Calculated properties

Task: estimate the DFT-r2SCAN result for S at the hcp Ru (21-31) twin grain boundary (substituting for Ru 0.9 Å from the boundary plane, one solute atom per 0.93 nm²) (remark: this method missed its lab check).
Answer: segregation energy from a substitutional site in bulk Ru (negative if bound) -2.18 eV